Calculated properties

According to PET-OMat-S (machine-learned potential), monoclinic Ti2MoPtSi4 in Pm, monoclinic (external pressure of 4 GPa) has a volume per atom of 14.6 A^3/atom.

According to TPSS, monoclinic ordered In0.75Al0.25N in Cm, monoclinic (ε_biax = +1.5% in the (001) plane) has a volume per atom of 14.7 A^3/atom.